[r2SCAN] copper (Cu) in Fm-3m, Ti_Cu-C_i pair, supercell of 108 sites, pair distance 1.93 Å, 4 shared host neighbours, C with 5 neighbouring Cu: change in the relaxation volume on pairing = 0.1 Å³, largest displacement of a host atom = 0.15 Å, Bader charge of Ti = 1.44 e, shortest Ti-Cu distance = 2.53 Å, displacement of Ti off the lattice site = 0.13 Å, Bader charge of C = -1.13 e
[r2SCAN] Al in Fm-3m, Ru-H pair (Ru on Al's site and interstitial H), 108-site supercell, 4.41 Å apart, sharing 1 host neighbour, H beside 4 Al: change in the relaxation volume on pairing = 0.0 Å³, largest displacement of a host atom = 0.17 Å, Bader charge of Ru = -3.24 e, shortest Ru-Al distance = 2.71 Å, displacement of Ru off the lattice site = 0.06 Å, Bader charge of H = -1.16 e